First-principles data

| Crystal | Space group | System | Method | Directionally averaged lattice thermal conductivity κL at 1000 K from the r2SCAN phonon BTE [W/mK] | Lowest directional κL at 1000 K (r2SCAN, phonon BTE) [W/mK] | κL,max/κL,min at 1000 K (r2SCAN, BTE) | r2SCAN BTE mode-averaged phonon linewidth normalized by frequency at 1000 K [%] | Ratio of coherence conductivity κc to total lattice thermal conductivity κL at 1000 K (BTE with the r2SCAN functional) [%] |
|---|---|---|---|---|---|---|---|---|
| Zn₂GeSiN₄ | P2₁ | temperature: 1000 | Boltzmann equation in r2SCAN | 11.31 | 10.38 | 1.22 | 2.66 | 3.86 |